Computed values

According to r2SCAN with HSE06's shift, amorphous silicon aluminum oxynitride (Al/(Si+Al) = 0.49, N/(N+O) = 0.23) (remark: a learned potential made the glass) has a computed Tauc gap of 5.60 eV and a refractive index at 633 nm of 1.704.
At the r²SCAN level, amorphous Hf<sub>0.59</sub>La<sub>0.35</sub>Si<sub>0.06</sub>O<sub>1.82</sub> (remark: a learned potential made the glass) shows a static dielectric constant of 21.2.